1. gaseous FeCp(SiH3)(CO), name: carbonyl(cyclopentadienyl)(silyl)iron: G0W0@ωB97X-D3(BJ)//ωB97X-D3(BJ) (remark: not checked against measurements) E_B of occupied level 13 (numbered from the HOMO, degenerate levels grouped) 11.3 eV, E_B of occupied level 14 (numbered from the HOMO, degenerate levels grouped) 11.4 eV, E_B of occupied level 15 (numbered from the HOMO, degenerate levels grouped) 11.8 eV, E_B of occupied level 16 (numbered from the HOMO, degenerate levels grouped) 11.9 eV, E_B of occupied level 17 (numbered from the HOMO, degenerate levels grouped) 13.5 eV, E_B of occupied level 18 (numbered from the HOMO, degenerate levels grouped) 13.9 eV
2. aqueous [Co(CH2N5)2(OH)(H2O)]⁻, tetrahedral, quartet, ligand bound by 2 ring N; ligand, in any protonation state: 5-aminotetrazolate: B3LYP-D4/C-PCM with no outer waters shortest bond length from Co to the ligand's ring N 2.005 Å, longest bond length from Co to the ligand's ring N 2.023 Å, length of the Co–O(H) bond 1.908 angstrom, Co–OH2 bond length 2.077 angstrom
3. rutile (TiO2), Zn-on-Ti substitution (ZnTi), net spin 0 μB at charge 0 and 1 μB at charge -1, in a metastable form at charge -1: DD-r²SCAN (remark: one charge is never the lowest (negative U); depends on the cell's size) mass-weighted displacement ΔQ between charge states 0 and -1 1.22 amu^½ Å, maximum atomic displacement between charge states 0 and -1 0.09 angstrom
4. silicon (100) surface, initially bare with p(2×2) buckled dimers, with 1.7 × 10¹⁴ S atoms/cm² adsorbed, reaction H2S(g) → S(surface) + H2(g), 1.18 nm² cell: RPBE//r²SCAN+rVV10 (remark: r2SCAN+rVV10 missed its lab check on metals) average ΔE of reaction over the coverage range from zero to the present coverage -1.27 eV
5. Mo2N [I41/amd], interstitial Re: r²SCAN net Bader charge of rhenium -0.43 e, local magnetic moment on Re 0 Bohr magnetons, relaxation volume 23.4 Å³, d_min(Re-N) 2.13 angstrom, d_min(Re-Mo) 2.30 angstrom
6. hexagonal La2O3 [P-3m1], Sn on La's site, charge -2, spin 1/2, about C1 symmetry, nucleus: O with 5 La at 2.40 to 2.83 Å, 3.41 Å from the atom with the most spin: HSE (remark: this charge is never the stable one) p-projected spin magnetization within the atom's PAW sphere 0.011 electrons
7. amorphous Ga-Zn oxide (Ga:Zn = 1:1), Ga atom (bonded to 4 O; 3.90 Å from the defect) at interstitial H (charge -1; as a hydroxyl; nearest metals Zn at 2.2 Å, Zn at 2.3 Å, Ga at 2.4 Å, Ga at 2.5 Å and Zn at 2.6 Å): HSE06 on r²SCAN geometries (remark: such values missed their lab check; a learned potential made the glass; metals trap two of the electrons; includes a lasting rearrangement of the glass) NQCC C_Q for Ga-71 18.4 MHz
8. hexagonal GeO2, P–vacancy defect pair (PGe–VGe), charge -1: r²SCAN q_Bader(O) for one atom 1.3 Å from the defect center -0.57 e, q_Bader(O) for one atom 1.6 Å from the defect center -1.48 e, q_Bader(O) for one atom 2.3 Å from the defect center -0.62 e, q_Bader(O) for one atom 2.7 Å from the defect center -1.23 e, q_Bader(Ge) for one atom 2.9 Å from the defect center 2.49 e, q_Bader(O) for one atom 3.1 Å from the defect center -1.26 e
9. amorphous MgAl2O4, reaction Al-O + HF → Al-F + H-O of one molecule with one Al-O bond, lowest found in a search over such bonds: r²SCAN+rVV10 (remark: this method missed its lab check on reaction energies; a learned potential made the glass; the search is unsure in glasses with a metal; the attacked bond doesn't fully break; includes a lasting rearrangement of the glass) energy of the product minus that of the free molecule plus the empty glass -2.19 eV
10. an α-In2Se3-type monolayer of Al2SeTe2 (Te-Al-Se-Al-Te from the bottom), uniform polarization reversal at fixed lattice, at the transition state: r²SCAN+rVV10 (remark: not checked against measurements) r(Al–Se) at the 4-coordinate Al site 2.32 angstrom, min. Al-Te bond length (Al CN 4) 2.64 angstrom, maximum Al-Te distance for Al with 4 neighbors 2.66 angstrom
11. antipolar orthorhombic (Pbca) Hf0.5Zr0.5O2 with Ce on 6.25% of the cation sites, clamped to the polar phase's (001) plane at +3% biaxial strain, in its own lowest orientation, one quasi-random Hf15Zr15Ce2O64 cell: r²SCAN (remark: not checked against measurements) ΔE vs. polar Pca21 film -9.6 meV per formula unit
12. Ir(acac)(CO)2* → Ir(CO)2* + acac* on Ir(111) with 6.2 CH3 nm⁻² preadsorbed, 1.61 nm² cell, acac: acetylacetonate: rev-vdW-DF2 (remark: this method missed its lab check on clean surfaces' barriers; DFT didn't follow the whole path) forward barrier E_a,fwd, referenced to the adsorbed reactant 1.94 eV, transition-state energy relative to the gas-phase reactant 0.24 eV, coverage-induced shift of the transition-state energy from its clean-surface value, both relative to the gas phase 2.06 eV